Calculated properties

1. Cs3FO4S in I4/mcm, No. 140: HSE06 (remark: doubtful) hole effective mass mh* harmonically averaged over directions 5.662 m_0
2. PNO2F6 in C2/m, +2% biaxial strain in the (001) plane, other dimensions held: BLYP+D3(BJ) (remark: doubtful) hole effective mass mh* harmonically averaged over directions 8.001 m_0
3. tetragonal SrZrO3 in I4/mcm, at 3 GPa: PBEsol (remark: doubtful) hole effective mass mh* harmonically averaged over directions 0.806 m_0
4. STe2Zn3 in P3m1, No. 156, +1% uniaxial deformation along [1-100], cell otherwise fixed: PBEsol (remark: doubtful: the gap is so narrow that the bands may be inverted) hole effective mass mh* harmonically averaged over directions 0.224 m_0
5. KSrP in P4/nmm: LDA hole effective mass mh* harmonically averaged over directions 0.848 m_0
6. ordered NaAlSe0.5S1.5 in C2, No. 5: AK13 (remark: doubtful) hole effective mass mh* harmonically averaged over directions 2.461 m_0
7. wurtzite beryllium telluride in P6_3mc, No. 186: r2SCAN hole effective mass mh* harmonically averaged over directions 0.360 m_0, Hill shear modulus 42.23 GPa, aggregate Young's modulus Y (VRH) 102.4 GPa, elastic tensor component C11 120.6 GPa, elastic tensor component C12 34.23 GPa
8. copper(I) dicyanamide in Cmcm, No. 63: LDA (remark: doubtful) hole effective mass mh* harmonically averaged over directions 0.919 m_0
9. Mg3Pb4S3Se4 in R3m, No. 160: AM05 hole effective mass mh* harmonically averaged over directions 0.241 m_0
10. ordered Mg0.5Hg0.25Zn0.25S in I-42m, No. 121, shear strain of +2.25% between the [100] and [001] directions: vdW-DF-cx hole effective mass mh* harmonically averaged over directions 0.492 m_0
11. AsBrH4 in P4/nmm, No. 129, at the lattice parameters of PH4Br: EV93 (remark: doubtful) hole effective mass mh* harmonically averaged over directions 1.712 m_0
12. AsAuCs3Rb2Sb in R3m, No. 160: PBEsol hole effective mass mh* harmonically averaged over directions 0.861 m_0
13. B8 barium oxide, external pressure of 4 GPa: r2SCAN (remark: doubtful: two programs disagree under PBEsol) hole effective mass mh* harmonically averaged over directions 1.102 m_0
14. C6H8As2 in P2_1/c, No. 14, external pressure of 4 GPa: r2SCAN hole effective mass mh* harmonically averaged over directions 0.344 m_0
15. calcium selenide in R-3m, No. 166: vdW-DF-cx hole effective mass mh* harmonically averaged over directions 0.943 m_0
16. scheelite-type SrMoO4 in I41/a, at 4 GPa: GLLB-SC (remark: doubtful) hole effective mass mh* harmonically averaged over directions 3.153 m_0
17. Ge4S7Sb2 in R-3m, No. 166: rev-vdW-DF2 (remark: doubtful) hole effective mass mh* harmonically averaged over directions 0.210 m_0
18. Mg2HgBeTe4 in P3m1: WC hole effective mass mh* harmonically averaged over directions 0.228 m_0
19. carbonyl sulfide in R3m, No. 160, (10-10) in-plane biaxial strain of -1%: r²SCAN+D3(BJ) (remark: doubtful) hole effective mass mh* harmonically averaged over directions 3.559 m_0
20. face-centered cubic argon: LDA (remark: doubtful) hole effective mass mh* harmonically averaged over directions 1.830 m_0
21. C6H8N2O2Te in P21/c: r²SCAN+D3(BJ) hole effective mass mh* harmonically averaged over directions 5.190 m_0
22. BaH6Si in Fm-3m, No. 225: MGGAC hole effective mass mh* harmonically averaged over directions 0.849 m_0
23. C2Cl4N3P in Cmcm, No. 63: rVV10 hole effective mass mh* harmonically averaged over directions 1.680 m_0
24. Al3As6In4P in R3m, No. 160: PBEsol hole effective mass mh* harmonically averaged over directions 0.102 m_0
25. BInNa2S4 in I-4, No. 82: WC hole effective mass mh* harmonically averaged over directions 0.589 m_0
26. AlMg3O6Sc in R3m, No. 160: PBEsol hole effective mass mh* harmonically averaged over directions 1.231 m_0
27. InPt2SbTi2 in I-42d, No. 122, (001) in-plane biaxial strain of +1.2%: PBEsol hole effective mass mh* harmonically averaged over directions 0.802 m_0, E(ε) − E(0) 3.255 meV atom⁻¹, average in-plane normal stress (+ tensile, − compressive) 2.313 GPa
28. lithium orthoniobate in I-42m, No. 121, at the lattice parameters of Li3VO4: PBEsol (remark: doubtful) hole effective mass mh* harmonically averaged over directions 2.550 m_0
29. MnAt2 in C2/m: HSE06+D3(BJ) hole effective mass mh* harmonically averaged over directions 0.574 m_0, largest on-site spin moment 4.704 μB
30. C7H11NO4 in P21: r²SCAN+D3(BJ) (remark: doubtful) hole effective mass mh* harmonically averaged over directions 4.283 m_0
31. C5H4Br2OS2 in C2/c, No. 15: rVV10 hole effective mass mh* harmonically averaged over directions 0.997 m_0
32. boron nitride in Fmm2, No. 42, shear strain of +3% between the [100] and [010] directions: N12-SX hole effective mass mh* harmonically averaged over directions 0.902 m_0